compound, symmetry, case, method, remark, C_Q(⁷³Ge) [MHz], spin density integrated over the atom's Voronoi cell [electrons]
tetragonal GeO2, -, "substitutional Ru on the Ge site, charge 0, spin 1, about D2h symmetry, nucleus: Ge with 6 O at 1.86 to 1.91 Å, 3.46 Å from the atom with the most spin, mean of 4 alike", r²SCAN on HSE06 geometries, -, 16.6, 0.003
hexagonal La2O3, P-3m1, "Al on La's site next to Ge on La's site, charge 0, spin 1/2, about C1 symmetry, nucleus: Ge with 3 O at 1.80 to 1.83 Å, part of the defect and with the most spin", DD-PBE0 on HSE06 geometries, this charge is never the stable one, -14.4, 0.502
2H-AlN, -, "substitutional Ge on the Al site complexed with substitutional Zr on the Al site, charge +1, spin 1/2, about Cs symmetry, nucleus: Ge with 4 N at 1.85 to 1.89 Å, part of the defect, 3.35 Å from the atom with the most spin", PBEsol on HSE06 geometries, this charge is never the stable one, 10.1, 0.029